Calculated properties

With scalar-relativistic PBE0, we obtain for the isolated neutral H–W diatomic system (lowest electronic state found, head-on collision, vs. center-of-mass energy) (remark: not checked against measurements; lacks spin-orbit coupling, which matters here) a turning-point distance for a collision energy of 1 eV of 1.199 Å, a turning-point distance for a collision energy of 3 eV of 1.122 Å, a turning-point distance for a collision energy of 10 eV of 0.964 Å, a turning-point distance for a collision energy of 30 eV of 0.766 Å and a turning-point distance for a collision energy of 100 eV of 0.545 Å.
Calculations on the isolated neutral Al–Sn diatomic system (lowest electronic state found, head-on collision, vs. center-of-mass energy) with scalar-relativistic r2SCAN (remark: not checked against measurements; the basis may hold a barely bound electron too tightly) yield a turning-point distance for a collision energy of 3000 eV of 0.3624 Å.
With scalar-relativistic PBE0, we obtain for the isolated neutral B–K diatomic system (lowest electronic state found, head-on collision, vs. center-of-mass energy) (remark: not checked against measurements) a turning-point distance for a collision energy of 1000 eV of 0.2992 Å and a turning-point distance for a collision energy of 3000 eV of 0.1717 Å.
Calculations on the isolated neutral Pd–Xe diatomic system (lowest electronic state found, head-on collision, vs. center-of-mass energy) with scalar-relativistic LDA (remark: not checked against measurements) yield a turning-point distance for a collision energy of 1 eV of 2.009 Å, a turning-point distance for a collision energy of 3 eV of 1.897 Å, a turning-point distance for a collision energy of 10 eV of 1.706 Å, a turning-point distance for a collision energy of 30 eV of 1.485 Å, a turning-point distance for a collision energy of 100 eV of 1.221 Å and a turning-point distance for a collision energy of 300 eV of 0.982 Å.
Calculations on the isolated neutral H–Ge diatomic system (lowest electronic state found, head-on collision, vs. center-of-mass energy) with scalar-relativistic r2SCAN (remark: not checked against measurements) yield a turning-point distance for a collision energy of 1000 eV of 0.1647 Å and a turning-point distance for a collision energy of 3000 eV of 0.0843 Å.
With scalar-relativistic LDA, we obtain for the isolated neutral Nb–Mo diatomic system (lowest electronic state found, head-on collision, vs. center-of-mass energy) (remark: not checked against measurements) a turning-point distance for a collision energy of 1 eV of 1.550 Å, a turning-point distance for a collision energy of 3 eV of 1.519 Å, a turning-point distance for a collision energy of 10 eV of 1.437 Å, a turning-point distance for a collision energy of 30 eV of 1.305 Å, a turning-point distance for a collision energy of 100 eV of 1.103 Å and a turning-point distance for a collision energy of 300 eV of 0.899 Å.
With scalar-relativistic ωB97M-V, we obtain for the isolated neutral Se–Sn diatomic system (lowest electronic state found, head-on collision, vs. center-of-mass energy) (remark: not checked against measurements) a turning-point distance for a collision energy of 1 eV of 1.813 Å, a turning-point distance for a collision energy of 3 eV of 1.752 Å, a turning-point distance for a collision energy of 10 eV of 1.617 Å, a turning-point distance for a collision energy of 30 eV of 1.415 Å, a turning-point distance for a collision energy of 100 eV of 1.145 Å and a turning-point distance for a collision energy of 300 eV of 0.908 Å.
Calculations on an isolated pair of neutral Cr and Os atoms (lowest electronic state found, head-on collision, by centre-of-mass energy) with scalar-relativistic r2SCAN (remark: not checked against measurements; lacks spin-orbit coupling, which matters here) yield a turning-point distance for a collision energy of 1 eV of 1.616 Å, a turning-point distance for a collision energy of 3 eV of 1.547 Å, a turning-point distance for a collision energy of 10 eV of 1.421 Å, a turning-point distance for a collision energy of 30 eV of 1.259 Å and a turning-point distance for a collision energy of 100 eV of 1.047 Å.
Calculations on an isolated pair of neutral Tc and Ba atoms (lowest electronic state found, head-on collision, by centre-of-mass energy) with scalar-relativistic r2SCAN (remark: not checked against measurements; r2SCAN's free Tc atom has a configuration that isn't the lowest in CCSD(T)) yield a turning-point distance for a collision energy of 1 eV of 1.918 Å, a turning-point distance for a collision energy of 3 eV of 1.831 Å, a turning-point distance for a collision energy of 10 eV of 1.670 Å, a turning-point distance for a collision energy of 30 eV of 1.474 Å and a turning-point distance for a collision energy of 100 eV of 1.218 Å.
Calculations on the isolated neutral Hg–Pb diatomic system (lowest electronic state found, head-on collision, vs. center-of-mass energy) with scalar-relativistic PBE0 (remark: not checked against measurements) yield a turning-point distance for a collision energy of 300 eV of 1.074 Å, a turning-point distance for a collision energy of 1000 eV of 0.813 Å and a turning-point distance for a collision energy of 3000 eV of 0.608 Å.
Calculations on an isolated pair of neutral Si and Br atoms (lowest electronic state found, head-on collision, by centre-of-mass energy) with scalar-relativistic CCSD(T) (remark: not checked against measurements) yield a turning-point distance for a collision energy of 1000 eV of 0.502 Å and a turning-point distance for a collision energy of 3000 eV of 0.3285 Å.
With scalar-relativistic ωB97M-V, we obtain for the isolated neutral H–C diatomic system (lowest electronic state found, head-on collision, vs. center-of-mass energy) (remark: not checked against measurements) a turning-point distance for a collision energy of 1 eV of 0.741 Å, a turning-point distance for a collision energy of 3 eV of 0.694 Å, a turning-point distance for a collision energy of 10 eV of 0.592 Å, a turning-point distance for a collision energy of 30 eV of 0.4547 Å, a turning-point distance for a collision energy of 100 eV of 0.2843 Å and a turning-point distance for a collision energy of 300 eV of 0.1495 Å.
With scalar-relativistic PBE0, we obtain for the isolated neutral S–Zn diatomic system (lowest electronic state found, head-on collision, vs. center-of-mass energy) (remark: not checked against measurements) a turning-point distance for a collision energy of 1000 eV of 0.4878 Å and a turning-point distance for a collision energy of 3000 eV of 0.325 Å.
Calculations on the isolated neutral Kr–Ru diatomic system (lowest electronic state found, head-on collision, vs. center-of-mass energy) with scalar-relativistic PBE0 (remark: not checked against measurements) yield a turning-point distance for a collision energy of 1000 eV of 0.647 Å and a turning-point distance for a collision energy of 3000 eV of 0.4638 Å.
Calculations on the isolated neutral P–Ru diatomic system (lowest electronic state found, head-on collision, vs. center-of-mass energy) with scalar-relativistic r2SCAN (remark: not checked against measurements) yield a turning-point distance for a collision energy of 1000 eV of 0.534 Å and a turning-point distance for a collision energy of 3000 eV of 0.3641 Å.
With scalar-relativistic MP2, we obtain for an isolated pair of neutral Si and Mn atoms (lowest electronic state found, head-on collision, by centre-of-mass energy) (remark: not checked against measurements) a turning-point distance for a collision energy of 1 eV of 1.841 Å, a turning-point distance for a collision energy of 3 eV of 1.601 Å, a turning-point distance for a collision energy of 100 eV of 0.895 Å, a turning-point distance for a collision energy of 300 eV of 0.673 Å, a turning-point distance for a collision energy of 1000 eV of 0.4462 Å and a turning-point distance for a collision energy of 3000 eV of 0.2945 Å.